| formula | space group | system | method | remark | result |
|---|---|---|---|---|---|
| Ir4Cr5 | I4/mmm, tetragonal | - | DFT (PBEsol) | doubtful: two programs disagree under PBEsol | mean atomic volume 12.6 A^3/atom |
| CdMg2S2Se | Cmc21, orthorhombic | - | DFT (PBEsol) | - | wavenumber of the lowest-lying optical phonon at the Brillouin zone centre (negative if imaginary) 49.53 cm-1 |
| MnPtGe | P-6m2 | - | MS-B86bl | doubtful: it includes the strain energy of another functional's geometry | formation energy from the elements -0.46 eV atom⁻¹ |
| Al2S3 (aluminum sulfide) | C2/m, monoclinic | (100)-oriented surface, d_slab = 7.4 Å | hybrid DFT (HSE06) | - | mean nearest-neighbour distance 2.271 Å; film thickness t from the outermost nuclear positions 5.345 Å; shortest interatomic contact 2.238 Å |
| CuZrF6 (copper(II) hexafluorozirconate) | C2/m, monoclinic | (001)-oriented surface, d_slab = 12.4 Å | DFT (PBEsol) | - | magnetization M 0.12 μB/atom |
| CoPt | P-3m1 | - | DFT (PBEsol) | without LO-TO splitting | highest Γ-point phonon frequency 312 cm-1 |
| TaMoTiC3 (010) | C2/m, monoclinic | d_slab = 9.3 Å | MS-PBEl | - | work function 3.91 eV |
| Cr2GaRbO8 | C2/m, monoclinic | Ca_Rb defect, 1 out of 4 | r2SCAN+rVV10 | - | net spin magnetic moment per cell 1 μ_B; largest local magnetic moment (spin contribution) 0.369 μ_B |